First-principles data

| Compound | Symmetry | System | Method | Remark | Result |
|---|---|---|---|---|---|
| a-GaZnO (Ga:Zn = 2:1) | - | H on metal at an O vacancy holding two H (charge 0) | HSE06 on r2SCAN geometries | such values missed their lab check, which had only other elements; a learned potential made the glass | ²H C_Q magnitude (mean of 16 sites) 0.080 MHz; ²H nuclear quadrupole coupling constant C_Q (absolute value, minimum over 16 sites) 0.055 MHz; ²H C_Q magnitude (max. of 16 sites) 0.099 MHz; 1σ dispersion in the magnitude of C_Q (e²qQ/h) for ²H over 16 sites 0.012 MHz; ²H NQCC magnitude abs(C_Q), averaged over the 5 sites where it is bonded to 1 Ga 0.078 MHz; ²H NQCC magnitude abs(C_Q), averaged over the 3 sites where it is bonded to 2 Ga 0.097 MHz |
| gaseous Y(vinyl)3 | - | name: trivinylyttrium | ωB97M-V without VV10//ωB97X-D3(BJ) | not checked against measurements | orientationally averaged static electronic polarizability 16.6 Å³ |
| amorphous In-Ga-Zn oxide (In:Ga:Zn = 2:1:2) | - | O atom (bonded to 1 In, 1 Ga and 1 Zn; to 2 In, 1 Ga and 1 Zn without the defect; 3.30 Å from the defect) at interstitial H (charge -1; as a hydroxyl; nearest metals Zn at 2.3 Å, Zn at 2.4 Å, In at 2.4 Å, Zn at 2.5 Å and Ga at 3.3 Å) | LAK on r2SCAN geometries | such values missed their lab check; a learned potential made the glass; it may ionize in a larger cell; metals trap two of the electrons, and in HSE06 such forms are almost never as stable as charge +1 | C_Q(¹⁷O) 2.68 MHz |
| oxidative addition reaction Ru(CO)₃ + HF → RuHF(CO)₃ in the gas phase | - | - | ωB97X-D3(BJ) | - | Ru Hirshfeld charge (product) 0.32 e |
| the transition state of the gas-phase addition RuOF4 + H2S → Ru(OH)(SH)F4 | - | triplet path | ωB97X-D3(BJ) | spin-contaminated | imaginary frequency ν‡ (absolute value) 1656 cm-1; length of the additional O-S bond between the two reactants 2.46 Å; O-S Mayer bond order (extra bond between the reactants) 0.16; Hirshfeld fragment charge (first reactant) -0.32 e; total spin population on the atoms of the first reactant 2.32 |
| NNb | P-6m2, #187 | Pd diffusion via vacancies, on the Nb sublattice, in a pair with one Nb vacancy | optB86b-vdW on r2SCAN geometries | not checked against measurements; activation energies built on it missed their lab check | migration energy in the (001) plane 2.25 eV; Em (3D), upper bound 3.20 eV; energy of the highest solute–vacancy exchange transition state above the lowest-energy solute–vacancy pair 1.82 eV |
| β-Si3N4 | P63/m | Os on Si's site, charge -1, spin 1/2, about Cs symmetry, nucleus: Si with 4 N at 1.67 to 1.78 Å, 2.71 Å from the atom with the most spin | PBEsol on HSE06 geometries | - | N↑ − N↓ in the atom's Voronoi cell 0.004 electrons |
| α-Ga₂O₃ | - | Auᵢ | DD-RSH-CAM | this charge state isn't settled | dNN(Au–O) at q = +1 2.07 Å; dNN(Au–O) at q = -1 2.28 Å |
| amorphous oxide with a metal composition of In:Ga:Zn = 2:3:1 | - | Ga atom (bonded to 4 O at 1.83 to 1.93 Å), quenched, defect-free, sample ID 3 | r2SCAN | such values missed their lab check; a learned potential made the glass; the sign means little, as η is near 1 | ⁷¹Ga quadrupole coupling constant (C_Q) -17.4 MHz; η (EFG) 0.99 |
| a single Nb adatom at a close-packed step of V(110) | - | - | transition-state theory on r2SCAN+rVV10 with PBEsol's prefactor | this method missed its lab check on barriers | per-path rate constant for interlayer hopping down the step at 25 °C 1.2e-16 s⁻¹; per-path rate constant for interlayer hopping down the step at 100 °C 5.8e-11 s⁻¹; per-path rate constant for interlayer hopping down the step at 250 °C 0.00018 s⁻¹; per-path rate constant for interlayer hopping down the step at 400 °C 0.70 s⁻¹ |
| gaseous ZnCl(NH2) | - | name: amidochlorozinc | G0W0@ωB97X-D3(BJ)//ωB97X-D3(BJ) | not checked against measurements | ionisation energy of occupied level 8, counted from the highest, degenerate levels grouped 24.5 eV; ionisation energy of occupied level 9, counted from the highest, degenerate levels grouped 26.3 eV |
| •Ga≡N3 defect near the Al₂SiO₅/GaN(0001) interface | - | 0.9 Å into the GaN from interface 1, the Ga face, (0001), of GaN against Al2SiO5, total charge 0, reaction: Ga-H + H′2 → Ga-H′ + HH′ | r2SCAN | one path at one site in one model; not checked against measurements | energy of the initial state with respect to a lone neutral passivated site and a free H₂ molecule 0.98 eV; ETS − [E(neutral passivated site) + E(H₂, gas)] 1.91 eV; energy of the final configuration relative to an isolated uncharged passivated centre and one H₂ molecule in vacuum 1.25 eV |